DFT results

When InGa4AlP6 in Pmm2 is calculated with DFT (PBEsol), the direction-averaged hole mass mh (harmonic mean) is 0.247 m_e. We ran MS2 on PbHfSiO5 in C2/c and found that its direction-averaged hole mass mh (harmonic mean) is 1.186 m_e. We ran r2SCAN meta-GGA on ZnCdSe4 in P21/c and found that its direction-averaged hole mass mh (harmonic mean) is 0.405 m_e. When C8H8ClNO6 in P-1 is calculated with HSE06+D3 (remark: doubtful), the direction-averaged hole mass mh (harmonic mean) is 4.394 m_e. We ran rVV10 on CH7N7O4 in Pc (biaxial ε∥ = +2.4%, (001) plane) (remark: doubtful) and found that its direction-averaged hole mass mh (harmonic mean) is 4.882 m_e. We ran DFT (PBEsol) on CuZnHgBS4 in I-4 (using the CuZnHgBSe4 cell parameters) (remark: doubtful: the gap is so narrow that the bands may be inverted) and found that its direction-averaged hole mass mh (harmonic mean) is 0.222 m_e. When Ga3Se2S in P3m1 (+1.5% equibiaxial strain in (0001), other strain components zero) is calculated with MS2, the direction-averaged hole mass mh (harmonic mean) is 0.456 m_e. We ran r2SCAN meta-GGA on Zr3GeO8 in I-42m and found that its direction-averaged hole mass mh (harmonic mean) is 2.001 m_e. When ecandrewsite (ZnTiO3) (biaxial ε∥ = +3%, (0001) plane) is calculated with r2SCAN meta-GGA (remark: doubtful), the direction-averaged hole mass mh (harmonic mean) is 1.721 m_e. We ran r2SCAN+D3(BJ) on bromoform (CHBr3) in P63 (under an applied pressure of 4 GPa) (remark: doubtful) and found that its direction-averaged hole mass mh (harmonic mean) is 0.924 m_e. We ran DFT-LDA on alpha-O in C2/m (under an applied pressure of 1.5 GPa) (remark: doubtful) and found that its direction-averaged hole mass mh (harmonic mean) is 4.052 m_e. When Bi2WO6 in C2/m (-1.5% uniaxial strain along [010]) is calculated with AK13 (remark: doubtful), the direction-averaged hole mass mh (harmonic mean) is 2.361 m_e. We ran r2SCAN meta-GGA on ordered Cs1.5Rb0.5S in P-4m2 and found that its direction-averaged hole mass mh (harmonic mean) is 2.231 m_e. We ran DFT (PBEsol) on KPH in P1 (+3% [100] uniaxial strain) (remark: doubtful) and found that its direction-averaged hole mass mh (harmonic mean) is 2.250 m_e. When ordered Sn0.5Ge0.5SSe in Cm (biaxial ε∥ = +2%, (100) plane) is calculated with AK13 (remark: doubtful), the direction-averaged hole mass mh (harmonic mean) is 0.851 m_e. We ran vdW-DF-C09 on Ba2CdO3 in I4/mmm (remark: doubtful) and found that its direction-averaged hole mass mh (harmonic mean) is 0.964 m_e. We ran rVV10 on Ge2H4O2SSe in Pc and found that its direction-averaged hole mass mh (harmonic mean) is 1.032 m_e. When C9H4Cl3IO in P-1 (under an applied pressure of 3 GPa) is calculated with r2SCAN+D3(BJ), the direction-averaged hole mass mh (harmonic mean) is 2.137 m_e. When In2Al4As5Sb in P3m1 is calculated with DFT (PBEsol), the direction-averaged hole mass mh (harmonic mean) is 0.203 m_e. We ran mBJ on ZnO in P3m1 (+2.4% uniaxial strain along [11-20]) and found that its direction-averaged hole mass mh (harmonic mean) is 1.113 m_e and its median photon energy of the optical transitions is 11.21 eV. In the lab, unstrained ZnO (P63mc) shows a hole mass of 0.59 m_e (overall value). We ran r2SCAN meta-GGA on CsSbTe2 in R3m (+2.4% shear strain between [0001] and [11-20]) (remark: doubtful) and found that its direction-averaged hole mass mh (harmonic mean) is 1.374 m_e. We ran PBEsol+D3(BJ) on Ca4SbBr5 in C2/m (+1.5% uniaxial strain along [010]) and found that its direction-averaged hole mass mh (harmonic mean) is 0.576 m_e. When WSSe in P3m1 is calculated with HSE06+D3 (remark: doubtful), the direction-averaged hole mass mh (harmonic mean) is 0.803 m_e. When Sc2AlGaN4 in Pm (at 5 GPa) is calculated with SCAN+rVV10, the direction-averaged hole mass mh (harmonic mean) is 0.438 m_e. When CS14 in R-3m (at 1.5 GPa) is calculated with rVV10, the direction-averaged hole mass mh (harmonic mean) is 3.160 m_e. We ran TASK on CuAl2PSe2 in I-4m2 and found that its direction-averaged hole mass mh (harmonic mean) is 0.788 m_e. We ran HLE17 on C5N4 in R3c (remark: doubtful) and found that its direction-averaged hole mass mh (harmonic mean) is 4.040 m_e. We ran r2SCAN meta-GGA on AgGa2S3Br in Cm (remark: doubtful) and found that its direction-averaged hole mass mh (harmonic mean) is 1.156 m_e. When ordered In0.2Ga0.2Al0.6Sb in Cm (biaxial ε∥ = +1.6%, (001) plane) is calculated with r2SCAN+rVV10, the direction-averaged hole mass mh (harmonic mean) is 0.143 m_e. When SrLi2SiTe4 in I222 is calculated with WC, the direction-averaged hole mass mh (harmonic mean) is 0.416 m_e. We ran r2SCAN+D3(BJ) on C2N4O4Se3 in C2/c (on the lattice of C2N4O4S3) and found that its direction-averaged hole mass mh (harmonic mean) is 2.787 m_e. When Si2H7NS in Cc (biaxial ε∥ = +0.75%, (001) plane) is calculated with rVV10 (remark: doubtful), the direction-averaged hole mass mh (harmonic mean) is 1.911 m_e.